Within r2SCAN+rVV10, the reaction PH3(g) → PH2* + H* (dissociative adsorption; PH2 goes to the Ga atom and H to the P atom) at two bonded surface atoms (bare Ga and bare P) on clean In0.5Ga0.5P(110) (1.36 nm² cell) (remark: one random arrangement of the alloy) is found to have a P-Ga internuclear distance across the new bond in the optimized product structure of 2.34 angstrom and a H-P internuclear distance across the new bond in the optimized product structure of 1.42 angstrom.